First-principles data

Formula, System, Functional, Remark, Result
"amorphous multicomponent oxide with In, Ga and Zn cations in a mole ratio of 2:3:1", "In atom (bonded to 6 O; 3.47 Å from the defect) at an O vacancy (charge +2; the missing O was bonded to 2 In and 2 Ga; nearest metals Ga at 2.1 Å, In at 2.3 Å, Ga at 2.4 Å, In at 2.7 Å and Ga at 3.3 Å)", LAK on r2SCAN geometries, "such values missed their lab check, which had only other elements; a learned potential made the glass", quadrupole coupling C_Q of ¹¹⁵In -232 MHz
amorphous In-Zn oxide (In:Zn = 2:1), "In atom (bonded to 6 O; 3.16 Å from the defect) at interstitial H (charge -1; as H on metal; nearest metals In at 1.8 Å, In at 1.9 Å, Zn at 2.6 Å, In at 3.2 Å and Zn at 3.5 Å)", r2SCAN, "such values missed their lab check, which had only other elements; a learned potential made the glass; usually not the lowest form at this charge", quadrupole coupling C_Q of ¹¹⁵In 210 MHz; field-gradient asymmetry η 0.80
In2O3 (amorphous), "In atom (bonded to 5 O; to 4 O without the defect; 2.84 Å from the defect) at interstitial H (charge -1; as a hydroxyl; nearest metals In at 2.6 Å, In at 2.7 Å, In at 2.8 Å, In at 2.8 Å and In at 2.9 Å)", r2SCAN, "such values missed their lab check, which had only other elements; a learned potential made the glass; metals trap two of the electrons, and in HSE06 such forms are almost never as stable as charge +1; includes a lasting rearrangement of the glass", quadrupole coupling C_Q of ¹¹⁵In -170 MHz; field-gradient asymmetry η 0.52
"indium zinc oxide (amorphous, 5 In per 1 Zn)", "In atom (bonded to 5 O; to 6 O without the defect; 2.21 Å from the defect) at an O vacancy (charge 0; the missing O was bonded to 2 In and 2 Zn; nearest metals In at 1.6 Å, Zn at 1.9 Å, In at 2.2 Å, Zn at 2.7 Å and In at 3.8 Å)", HSE06 on r2SCAN geometries, "such values missed their lab check, which had only other elements; a learned potential made the glass; it may ionize in a larger cell; the sign means little, as η is near 1", quadrupole coupling C_Q of ¹¹⁵In 229 MHz
"indium zinc oxide (amorphous, 1 In per 3 Zn)", "In atom (bonded to 5 O; 3.33 Å from the defect) (the lower in coupling of 2 such) at an O vacancy holding two H (charge 0; as two H on metals; the missing O was bonded to 1 In and 3 Zn; nearest metals In at 2.0 Å, Zn at 2.1 Å, Zn at 2.1 Å, Zn at 2.3 Å and In at 3.3 Å)", LAK on r2SCAN geometries, "such values missed their lab check, which had only other elements; a learned potential made the glass", quadrupole coupling C_Q of ¹¹⁵In 104 MHz
"amorphous multicomponent oxide with In, Ga and Zn cations in a mole ratio of 5:1:3", "In atom (bonded to 5 O; 2.56 Å from the defect) at interstitial H (charge +1; as a hydroxyl; nearest metals In at 2.5 Å, In at 2.6 Å, Zn at 2.6 Å, In at 2.7 Å and Zn at 2.7 Å)", LAK on r2SCAN geometries, "such values missed their lab check, which had only other elements; a learned potential made the glass", quadrupole coupling C_Q of ¹¹⁵In 239 MHz
"indium zinc oxide (amorphous, 1 In per 2 Zn)", "In atom (bonded to 6 O; 3.44 Å from the defect) at an O vacancy (charge +2; the missing O was bonded to 2 In and 2 Zn; nearest metals Zn at 1.7 Å, In at 2.2 Å, In at 2.3 Å, Zn at 2.9 Å and Zn at 3.2 Å)", r2SCAN, "such values missed their lab check, which had only other elements; a learned potential made the glass", quadrupole coupling C_Q of ¹¹⁵In -153 MHz; field-gradient asymmetry η 0.33
amorphous In-Ga-Zn oxide (In:Ga:Zn = 3:1:1), "In atom (with a share of the trapped electrons; neighbours O at 2.16, 2.17, 2.30 and 2.36 Å; nearest metal Ga at 2.66 Å; 4.73 Å from the defect) at an O vacancy holding one H (charge -1; as H on metal; the missing O was bonded to 2 In and 1 Ga; nearest metals In at 2.0 Å, Ga at 2.2 Å, In at 2.3 Å, In at 3.4 Å and Ga at 3.6 Å)", HSE06 on r2SCAN geometries, "such values missed their lab check, which had only other elements; a learned potential made the glass; metals trap two of the electrons, and in HSE06 such forms are almost never as stable as charge +1", quadrupole coupling C_Q of ¹¹⁵In -324 MHz; field-gradient asymmetry η 0.40
"amorphous multicomponent oxide with In, Ga and Zn cations in a mole ratio of 1:1:4", "In atom (bonded to 5 O; 2.71 Å from the defect) at interstitial H (charge +1; as a hydroxyl; nearest metals Zn at 2.4 Å, Zn at 2.4 Å, Zn at 2.5 Å, Zn at 2.7 Å and In at 2.7 Å)", HSE06 on r2SCAN geometries, "such values missed their lab check, which had only other elements; a learned potential made the glass", quadrupole coupling C_Q of ¹¹⁵In -266 MHz
amorphous In-Ga-Zn oxide (In:Ga:Zn = 3:1:2), "In atom (bonded to 6 O; 3.62 Å from the defect) at an O vacancy (charge 0; the missing O was bonded to 3 In and 1 Ga; nearest metals In at 1.5 Å, Ga at 1.8 Å, In at 2.3 Å, In at 2.4 Å and Zn at 3.0 Å)", r2SCAN, "such values missed their lab check, which had only other elements; a learned potential made the glass; it may ionize in a larger cell", quadrupole coupling C_Q of ¹¹⁵In 226 MHz; field-gradient asymmetry η 0.72
"indium gallium oxide (amorphous, 1 In per 1 Ga)", "In atom (bonded to 6 O at 2.10 to 2.40 Å), quenched sample no. 7, free of defects", LAK on r2SCAN geometries, "such values missed their lab check, which had only other elements; a learned potential made the glass", quadrupole coupling C_Q of ¹¹⁵In -144 MHz
"amorphous multicomponent oxide with In, Ga and Zn cations in a mole ratio of 4:1:1", "In atom (with a share of the trapped electrons; neighbours O at 2.05, 2.09, 2.41 and 2.50 Å; nearest metal In at 2.86 Å; 4.44 Å from the defect) at interstitial H (charge -1; as a hydroxyl; nearest metals Zn at 2.4 Å, In at 2.6 Å, In at 2.7 Å, In at 3.0 Å and In at 3.3 Å)", r2SCAN, "such values missed their lab check, which had only other elements; a learned potential made the glass; metals trap two of the electrons, and in HSE06 such forms are almost never as stable as charge +1; includes a lasting rearrangement of the glass; the sign means little, as η is near 1", quadrupole coupling C_Q of ¹¹⁵In 385 MHz; field-gradient asymmetry η 0.99
"indium gallium oxide (amorphous, 3 In per 1 Ga)", "In atom (bonded to 5 O at 2.00 to 2.23 Å), quenched sample no. 6, free of defects", r2SCAN with semicore states, "such values missed their lab check, which had only other elements; a learned potential made the glass", quadrupole coupling C_Q of ¹¹⁵In 256 MHz
amorphous InGaZnO4 cooled from the melt at 3 K/ps, "In atom (with a share of the trapped electrons; neighbours O at 2.09, 2.17 and 2.18 Å; nearest metal In at 2.84 Å; 2.15 Å from the defect) at an O vacancy holding one H (charge -1; as H on metal; the missing O was bonded to 2 In and 2 Zn; nearest metals In at 1.7 Å, Zn at 1.9 Å, In at 2.1 Å, Zn at 2.4 Å and Ga at 3.4 Å)", LAK on r2SCAN geometries, "such values missed their lab check, which had only other elements; a learned potential made the glass; it may ionize in a larger cell; metals trap two of the electrons, and in HSE06 such forms are almost never as stable as charge +1", quadrupole coupling C_Q of ¹¹⁵In 324 MHz; field-gradient asymmetry η 0.76
"amorphous multicomponent oxide with In, Ga and Zn cations in a mole ratio of 3:2:1", "In atom (bonded to 6 O; 3.44 Å from the defect) at an O vacancy with one H 6.8 Å away (charge +1; as H on metal; the missing O was bonded to 2 In, 1 Ga and 1 Zn; the metals nearest to the vacant site are Zn at 1.9 Å, In at 1.9 Å, Ga at 2.3 Å, In at 2.5 Å and In at 3.4 Å)", HSE06 on r2SCAN geometries, "such values missed their lab check, which had only other elements; a learned potential made the glass; includes a lasting rearrangement of the glass", quadrupole coupling C_Q of ¹¹⁵In 197 MHz
"amorphous multicomponent oxide with In, Ga and Zn cations in a mole ratio of 5:1:6", "In atom (bonded to 5 O; 3.17 Å from the defect) at interstitial H (charge -1; as a hydroxyl; nearest metals Zn at 2.2 Å, Zn at 2.4 Å, In at 2.5 Å, Zn at 2.7 Å and In at 2.7 Å)", HSE06 on r2SCAN geometries, "such values missed their lab check, which had only other elements; a learned potential made the glass; it may ionize in a larger cell; metals trap two of the electrons, and in HSE06 such forms are almost never as stable as charge +1", quadrupole coupling C_Q of ¹¹⁵In -247 MHz